Calculated properties

Crystal, Space group, Theory, Energy relative to the composition-weighted average of LaAlGe2 and LaAlPb2 in their P-3m1 forms [meV/atom]
Pb3Al2La2Ge, P3m1, LDA, 41.75